## hcp Sc (P63/mmc), at 1.5 GPa
PW91 results
calculated band gap: 0.0 eV
observed: Sc (P63/mmc) at ambient pressure: band gap 0 eV (a metal, no gap)

## HfPdSi (F4̄3m, cubic)
GGA-PBEsol results
long-wavelength refractive index (mean over directions): 4.185
birefringence (extraordinary less ordinary index): 0.000